Simulation summary

| formula | space group | system | method | average volume per atom [A^3/atom] |
|---|---|---|---|---|
| Al₆As₅Sb | #21 | - | PBEsol | 24 |
| HfSnPtSe₆ | #146 | +1.2% biaxial strain in the (0001) plane | vdW-DF3-opt2 | 25 |